DFT results

## Ru2NiGeSi2 (space group P4/mmm)
vdW-DF2 results
remark: doubtful: it includes the strain energy of another functional's geometry
E_f: 0.07 eV per atom

## AgCoY4 (space group C2/c, No. 15)
HSE results
remark: doubtful: it includes the strain energy of another functional's geometry
E_f: -0.08 eV per atom

## SrCuMnSe3 (space group P21/m)
HSE results
remark: doubtful: it includes the strain energy of another functional's geometry
E_f: -1.06 eV per atom

## AuK5I4 (space group I4/mmm, No. 139)
HSE results
E_f: -1.39 eV per atom

## In5Ir2Ba (space group Immm, No. 71)
BEEF-vdW results
remark: doubtful: it includes the strain energy of another functional's geometry
E_f: -0.27 eV per atom

## Zr2Hf2Se3STe4 (space group Cm, No. 8)
SevenNet-0 (machine-learned potential) results
remark: doubtful: it includes the strain energy of another functional's geometry
E_f: -1.09 eV per atom

## RhScGe (space group P-62m, No. 189)
r²SCAN results
E_f: -1.07 eV per atom

## Ca2NH (space group Fd-3m, No. 227)
vdW-DF3-opt2 results
E_f: -0.98 eV per atom